Simulation summary

S interstitial solute at the 70° (10 -6 -4 1)/(8 -6 -2 -9) asymmetric GB in hcp-Ru, 76 sites prescreened with a machine-learned potential, this one at rank 3 from the most stable, 0.99 solute atoms per square nanometre | PBEsol (remark: not checked against measurements) | segregation energy E_seg, referenced to the lowest-energy site in bulk Ru (negative means segregation is favorable) -2.79 eV